DFT-PBE gives Cd₃GeS₄ in #160 a density of states within about 0.2 eV of the Fermi level of 0.102 states/eV per atom.
DFT-PBEsol gives Ga2NAs in P3m1 a density of states within about 0.2 eV of the Fermi level of 0.137 states/eV per atom.
DFT-PBEsol gives MnFePdNi₅ in #25 a density of states within about 0.2 eV of the Fermi level of 0.718 states/eV per atom, a spin polarisation near the Fermi level of -36.53 % and a largest spin moment on one atom of 3.278 μB.
DFT-PBEsol predicts that α-WSi₂ (ε_biax = -1% in the (001) plane) has a density of states within about 0.2 eV of the Fermi level of 0.088 states/eV per atom, an energy relative to the unstrained cell of 4.764 meV/atom and a mean in-plane stress, positive in tension of -5.671 GPa.
r2SCAN+rVV10 gives SnCuO₂ in #99 a density of states within about 0.2 eV of the Fermi level of 0.333 states/eV per atom and a mean Fermi velocity of 4.011 10⁵ m/s.
DFT-PBEsol gives Ta₂Nb₃C₅ in #12 a density of states within about 0.2 eV of the Fermi level of 0.326 states/eV per atom.
DFT-r2SCAN gives Heusler VCo₂Si a density of states within about 0.2 eV of the Fermi level of 0.629 states/eV per atom, a mean Fermi velocity of 2.351 10⁵ m/s, a spin polarisation near the Fermi level of 99.88 % and a largest spin moment on one atom of 1.188 μB.
DFT-PBEsol gives HfTaNbN₃ in #107 a density of states within about 0.2 eV of the Fermi level of 0.347 states/eV per atom.
TPSS predicts that fluorite-type TiH₂ has a density of states within about 0.2 eV of the Fermi level of 0.570 states/eV per atom and a mean Fermi velocity of 1.941 10⁵ m/s.
DFT (LDA) predicts that MnTe in #194 (pressure: 4 GPa) (remark: doubtful) has a density of states within about 0.2 eV of the Fermi level of 0.392 states/eV per atom.
WC predicts that MoGa₄ in #71 has a density of states within about 0.2 eV of the Fermi level of 0.342 states/eV per atom.
DFT-PBEsol predicts that hexagonal close-packed Re (remark: doubtful) has a density of states within about 0.2 eV of the Fermi level of 0.846 states/eV per atom.
DFT-PBEsol predicts that Y2AlP3 in P-6m2 has a density of states within about 0.2 eV of the Fermi level of 0.204 states/eV per atom.
DFT-r2SCAN predicts that La4InSnSi4 in P4/m (at 1.5 GPa) has a density of states within about 0.2 eV of the Fermi level of 0.428 states/eV per atom.
DFT-PBE predicts that In₄SbBi₃ in #38 (uniaxial [010] strain of -0.8%) has a density of states within about 0.2 eV of the Fermi level of 0.278 states/eV per atom.
DFT-PBE predicts that Nb3Ta3PtAl in R3 (+2.25% biaxial strain in the (0001) plane) has a density of states within about 0.2 eV of the Fermi level of 1.331 states/eV per atom.